First-principles data

Formula; Space group; System; Method; Nearest-neighbor distance averaged over all atoms [Å]; Geometric slab thickness excluding atomic radii [Å]; Separation of the closest pair of atoms [Å]
W2Mo; P-3m1; (10-10) surface, 7.7 Å film; DFT (PBEsol); 2.575; 6.075; 2.542
(010)-oriented HfZrO4 surface; P2_1/m, monoclinic; 3.6 Å thick; DFT (PBEsol); 1.980; 1.920; 1.977